First-principles data

Q: What does rev-vdW-DF2 give for the band of the torsion of CH3 bonded to N (mixed with the skeletal bend at Hf bonded to three N and O; rock of CH3 bonded to N; 2 modes per cell) at the reacting site after the step Zn-O-H* + Hf(NMe2)4 → Zn-O-Hf(NMe2)3* + HNMe2 (earlier: ZnMe2 binds at O-H and loses Me as CH4, then H2O replaces the grafted group's Me with OH, releasing CH4) on (101)-oriented alpha-cristobalite SiO₂ with 4.9 Q3 Si-OH surface sites per nm² (1.6 nm² cell) (remark: such values missed their lab check in r2SCAN+rVV10; the product may have lower forms)?
A: The harmonic vibrational frequency (intensity-weighted average) is 303 cm-1.

Q: What does HSE06-D3(BJ) give for the band of the antisymmetric Al-N stretch of NH bonded to three Al (one mode per cell) at the reacting site after the step O-H* + HfCl4 → O-HfCl3* + HCl on OH/H-terminated AlN(101̄0) (one OH on each surface Al, one H on each surface N) (0.9 nm² cell) (remark: the product may have lower forms)?
A: The harmonic frequency is 689 cm-1.

Q: What does GGA-PBEsol give for randomly distributed W_Ir substitutional defects in cubic iridium (Ir) in Fm3̄m, no. 225 (5.8 per 100 lattice sites)?
A: The Fermi-level DOS per atom is 0.86 states/(eV atom).

Task: estimate the HSE06 hybrid DFT result for Zn replacing La (Zn_La) in A-lanthanum oxide (charge +1, spin 1, about Cs symmetry, nucleus: La with 7 O at 2.30 to 2.70 Å, 2.7 Å from the atom with the most spin, mean of 2 alike) (remark: a lower, rearranged state exists; the isotropic part lacks core polarization).
Answer: smallest-magnitude principal value of the HFC tensor A(¹³⁹La) -17.2 MHz, lanthanum-139 principal hyperfine constant A2 (second largest in magnitude) -17.2 MHz and ¹³⁹La A-tensor principal component (largest in magnitude) 21.0 MHz

Q: What does rev-vdW-DF2 give for SiCl₄* dissociation to SiCl₃* + Cl* over Cl-precovered (8.0 nm⁻²), Si-terminated tetragonal WSi₂(112) (1.24 nm² cell) (remark: this method missed its lab check on clean surfaces' barriers; the layer has a lower arrangement that the search missed; the barrier may be too high, as the path starts above the reactants' lowest state; the surface itself rearranges; the layer rearranges into a higher form than its reference, and a lower one may exist; may include a further rebuilding of the surface)?
A: The transition-state energy referenced to the vapour-phase reactant is 2.57 eV.

Task: estimate the PBEsol (partly with r²SCAN force constants) + T-matrix and Boltzmann transport result for Fe at an interstitial site (Feᵢ) in wurtzite zinc oxide in P6₃mc, no. 186 (charge +2, 4 unpaired electrons, no free-carrier scattering, 1e20 defects/cm³, averaged over directions) (remark: the same calculation in r2SCAN missed its lab check on dopants that give free carriers; the defect's scattering is probably a little low; leaves out scattering by the defect's spin or reorientation; sensitive to a small gap between the defect's levels).
Answer: reduction in lattice thermal conductivity at 300 K 42 % and thermal resistivity increment ΔW (300 K) 16 m K/kW

Task: estimate the RPBE on r²SCAN geometries result for one impact of a neutral 5 eV Cl atom on clean W(110) (incident along the normal, on a line that passes 0.87 Å from W at the top and 0.84 Å from W 2.1 Å below the top, slab at 0 K, at the moment of the greatest force on the projectile) (remark: not checked against measurements; one trajectory, not a mean).
Answer: system potential energy measured from that of the unperturbed target and the free projectile 3.01 eV

Q: What does rev-vdW-DF2 give for Cu(cod) adsorbed on Al/Cu-terminated θ-CuAl2(101) (cod: 1,5-cyclooctadiene) (remark: this method missed its lab check)?
A: The formation energy relative to Cu(s), CH₄(g) and H₂(g) is 7.47 eV.

Q: What does optB88-vdW on rev-vdW-DF2 geometries give for an ordered monolayer of the sulfonic acid C6H6O3S (R-SO3H → RSO3* + H*, R = phenyl, H* on a surface anion) on bare (001)-oriented monoclinic ZrO₂ surface (2.48 molecules per nm², 2 per cell) (remark: this kind of calculation missed its lab check; such changes were mostly too negative; the surface may rebuild to a lower form; includes a rearrangement of the surface)?
A: The ΔWF upon coating (vacuum-level offset, band bending not included) is -0.96 eV.

Task: estimate the r2SCAN meta-GGA result for a single Ni impurity in organosilicate low-k glass (SiCOH) with one methyl group for each three Si (charge +1, mean over cells) (remark: the glass is a bond-switching model; a saddle is unconfirmed).
Answer: Bader charge of Ni at the migration saddle point 0.76 e, total magnetic moment at the transition state of migration 1 μB, nearest-neighbour distance of Ni at the migration saddle point 1.82 Å and elastic strain energy of the glass network at the migration transition state 0.65 eV

Task: estimate the HSE06 hybrid DFT result for an As–Cl defect pair (As_Si–Cl_C) in 4H-silicon carbide in P6₃mc, no. 186 (on the hexagonal site of C and the hexagonal site of Si, net spin 1 μB at charge +1 and 0 μB at charge 0) (remark: depends on the cell's size).
Answer: charge-state transition level (0/+1) referenced to the VBM 2.54 eV and charge-state transition level (0/+1) under the CBM 0.60 eV

Q: What does rev-vdW-DF2 on r²SCAN+rVV10 geometries give for a lone manganese (Mn) atom on free-standing monolayer h-BN with an isolated B vacancy, lattice stretched 4% in both in-plane directions (remark: not checked against measurements; leaving the opening costs more)?
A: The penetration barrier through the sheet from the landing site is 0.24 eV.

Task: estimate the r²SCAN+rVV10//rev-vdW-DF2 result for CH₃CHCH₂_ads → CH₃CHCH_ads + H_ads on aluminum-terminated Ni₂Al₃(101̄1) (remark: the same calculation in rev-vdW-DF2 missed its lab check).
Answer: ETS − EIS, with the adsorbed reactant as initial state 1.33 eV and transition-state energy referenced to the vapour-phase reactant -0.33 eV

Q: What does r2SCAN meta-GGA give for Ca migration by the vacancy mechanism in Mo3Al in Pm-3n (on Mo's site, paired with a vacancy of Mo)?
A: The Q_Bader(Ca), lowest-energy state is 1.21 e, the m_Ca, lowest-energy state is 0 μB, the relaxation volume in the lowest-energy state is 5.1 Å³, the shortest Ca–Al interatomic distance in the most stable configuration is 2.73 Å and the shortest Ca–Mo interatomic distance in the most stable configuration is 2.97 Å.

Task: estimate the r²SCAN-D4//ωB97X-D3(BJ) result for the gas-phase ligand exchange Ir(acac)(cod) + SiH3N(CH3)2 → Ir(N(CH3)2)(cod) + SiH3OC(CH3)(CHC(CH3)(O)) (acac: acetylacetonate, cod: 1,5-cyclooctadiene) (remark: not checked against measurements).
Answer: enthalpy change from reactants to products at 298 K 168.5 kJ mol⁻¹

Task: estimate the r2SCAN meta-GGA result for antipolar orthorhombic (Pbca) Hf0.5Zr0.5O2 with Zn on 3.12% of the cation sites and compensating vacancies on 1.56% of the O sites (clamped to the polar phase's (001) plane at -2% biaxial strain, in its own lowest orientation, one quasi-random Zr16Hf15ZnO63 cell) (remark: not checked against measurements).
Answer: short lattice constant of the pseudocubic cell 4.948 Å, intermediate edge length of the pseudocubic cell 5.155 Å and max(apc, bpc, cpc) 5.254 Å

Q: What does HISS give for the complex of Cl with a Si dangling bond (three Si neighbors) in the vicinity of the Si(001)/HfSiO₄ interface (0.7 Å into the Si from interface 1, the upper (001) face of Si against HfSiO4) (remark: one site in one model; the site was built around H, so may be tight; a lower structure may be missing; not checked against measurements)?
A: The passivation energy E_pass vs. molecular Cl₂ (EF = Ev + Eg/2 of Si, exothermic if negative) is -2.20 eV and the E(products) − E(reactants) for passivation by HCl yielding 1/2 H₂, with εF at silicon midgap is -1.18 eV.

Task: estimate the rev-vdW-DF2 result for AlBr2I adsorbed on Al-terminated D023-ZrAl3(110).
Answer: ΔE_ZPE upon adsorption 0 eV, net Bader charge of the adsorbate -1.26 e, adsorbate-induced work function change, one adsorbate per 1.47 nm² 0.28 eV and highest unscaled harmonic adsorbate frequency ω_max 322 cm-1

Task: estimate the HSE06//r²SCAN+rVV10 result for Si(111), with one OH on each top Si atom, after replacing 5.2 OH per nm² by Cl (1.15 nm² cell) (remark: r2SCAN+rVV10 missed its lab check on level shifts).
Answer: valence-band maximum (VBM) of the upper half-slab on the absolute vacuum scale -5.86 eV and CBM of the slab's upper half vs. vacuum -4.26 eV

Task: estimate the HSE06 hybrid DFT result for a Sc–vacancy defect pair (Sc_Mg–V_Mg) in B1 magnesium oxide (in its lowest form at each charge) (remark: the supercell may bias an open shell's anisotropy; not checked against measurements).
Answer: lowest of the three principal elastic dipole components, charge +1, Fermi level pinned to the VBM (positive = lattice dilation) 4.8 eV, middle of the three eigenvalues of the elastic dipole P, charge state q = +1, Fermi level pinned at the VBM, P > 0 for expansion 5.8 eV and largest elastic dipole eigenvalue at charge +1, Fermi energy at the valence-band maximum (positive if the lattice expands) 6.5 eV

Task: estimate the PBEsol on r²SCAN+rVV10 geometries result for a free-standing (111) film of 6 cation layers cut from polar orthorhombic (Pca21) ZrO2 (polar axis c, 1×2 cell, with 2 × (OH⁻ added on the positive face and H⁺ added on the negative face), doped with 1 Si for Zr per 92 Å² cell, dopants in the outermost cation layer at the polarization's positive face) (remark: not checked against measurements; includes a lasting rearrangement of the host; sensitive to the arrangement of H).
Answer: ΔE_vac(doped) − ΔE_vac(undoped) with ΔE_vac taken as positive minus negative polar face -0.15 eV

Task: estimate the rev-vdW-DF2 result for TiCl₄ at Al-terminated TiAl(110) (γ phase) precovered by 8.8 H per nm² (1.37 nm² cell).
Answer: shortest adsorbate-surface Ti-Ti bond length 2.82 Å, minimum bond length from adsorbed-species titanium to surface aluminum 2.88 Å, minimum bond length from adsorbed-species chlorine to surface aluminum 2.31 Å and r_max(Ti–Cl), adsorbate-internal bonds 2.48 Å

Task: estimate the r2SCAN meta-GGA result for a Zn atom (bonded to 4 O; to 3 O without the defect; 3.64 Å from the defect) at interstitial H (charge -1; as H on metal; nearest metals Zn at 1.6 Å, In at 1.9 Å, In at 3.1 Å, In at 3.3 Å and Zn at 3.5 Å) in amorphous 2:1:3 indium-gallium-zinc oxide (remark: such values missed their lab check; a learned potential made the glass; usually not the lowest form at this charge).
Answer: zinc-67 quadrupolar coupling C_Q 30.6 MHz and EFG tensor asymmetry 0.41

Q: What does HSE06+D3(BJ)//r²SCAN+rVV10 give for the clean GaAs(110) surface with an adsorbed Mn_4 cluster (unreacted with the surface) (remark: the same calculation in r2SCAN+rVV10 missed its lab check; an atom lies within the surface; may include a change of the surface itself; rests on an intact structure that is metastable against reacting with the surface; its magnetic state differs between methods; the flat form isn't level)?
A: The heaped or upright form energy, taken relative to the flat-lying form is -0.27 eV.

Task: estimate the r²SCAN ΔSCF on r²SCAN+rVV10 geometries result for an F atom (in F3Si; bonded to Si, and to Ga of the surface) of reacted SiF4 (split into F3Si (on Ga and O) and F (on Ga)) on bare β-Ga₂O₃ (010) surface (coverage 0.73 per nm²) (remark: not checked against measurements; the surface is metastable, as it has a lower form; other products may be lower).
Answer: F 1s XPS chemical shift referenced to the F atom bonded to Si in the free SiF₄ molecule -0.69 eV, initial-state term of ΔEB(F 1s) relative to F attached to Si in SiF₄ gas 1.26 eV and final-state component ΔE_final of the F 1s shift from F bonded to Si in SiF₄ gas -1.95 eV

Q: What does HSE06 on r²SCAN geometries give for an O atom (bonded to 2 In and 1 Ga at 1.83 to 2.20 Å) in amorphous In-Ga oxide (In:Ga = 1:2) (defect-free, quenched sample 7) (remark: such values missed their lab check; a learned potential made the glass; the sign means little, as η is near 1)?
A: The C_Q (e²qQ/h) of ¹⁷O is 3.76 MHz.

Task: estimate the r2SCAN meta-GGA result for an In atom (bonded to 5 O; 2.58 Å from the defect) at interstitial H (charge -1; as a hydroxyl; nearest metals In at 2.4 Å, Ga at 2.5 Å, In at 2.5 Å, In at 2.6 Å and Zn at 2.7 Å) in amorphous 4:1:1 indium-gallium-zinc oxide (remark: not checked against measurements; a learned potential made the glass; it may ionize in a larger cell; metals trap two of the electrons, and in HSE06 such forms are almost never as stable as charge +1; includes a lasting rearrangement of the glass; without the cell's charged background, about 0.2 eV higher per unit of positive charge; with the core hole its sign may differ).
Answer: initial-state In 1s core-level binding energy shift relative to the In average in the defect-free film 0.34 eV and ΔEB(In 1s, initial state) with respect to the same site in the defect-free cell 0.31 eV

Q: What does ωB97M-V/SMD//B3LYP-D4 with no outer waters give for Mn(C₂H₃O₂)(H₂O)₅²⁺ (aq) (octahedral, quintet, ligand bound by 1 carboxyl O; ligand, in any protonation state: acetate)?
A: The intrinsic atomic orbital partial charge on manganese is 1.75 e, the intrinsic atomic orbital charge on the acetate ligand is -0.46 e, the mean IAO partial charge on the H₂O ligands is 0.14 e, the partial charge on the most positive H atom from intrinsic atomic orbital analysis is 0.458 e and the atomic spin population of manganese is 3.88.

Q: What does rev-vdW-DF2 give for an ordered monolayer of the thiol C8H18S (R-SH → RS* + ½ H2, R = octyl) on bare (110) surface of NiAl (3.46 molecules per nm², 2 per cell) (remark: this kind of calculation missed its lab check)?
A: The film thickness from the topmost atom of the uncoated substrate to the topmost atom of the monolayer, ignoring hydrogen is 7.7 Å.

Task: estimate the r2SCAN meta-GGA result for an In atom (bonded to 5 O at 2.06 to 2.31 Å) in amorphous In-Ga-Zn oxide (In:Ga:Zn = 1:1:4) (defect-free, quenched sample 5) (remark: such values missed their lab check, which had only other elements; a learned potential made the glass).
Answer: C_Q (e²qQ/h) of ¹¹⁵In -281 MHz and EFG tensor asymmetry 0.40

Task: estimate the rev-vdW-DF2//r²SCAN+rVV10 result for Ru(EtCp)2 adsorbed on GaN(0001), with OH on three in four of the top Ga atoms and H2O on the rest (coverage 0.95 per nm², intact) (remark: not checked against measurements; the slab has an unscreened polarization field; the surface is metastable, as it has a lower form).
Answer: E_ads (negative for stable adsorption) -0.70 eV

Task: estimate the r²SCAN-D4//ωB97X-D3(BJ) result for the gas-phase formation of GaH(CH₃)₂ and GeH₃CH₃ from Ga(CH₃)₃ and GeH₄ via ligand exchange (remark: not checked against measurements).
Answer: enthalpy change from reactants to products at 298 K 5.8 kJ mol⁻¹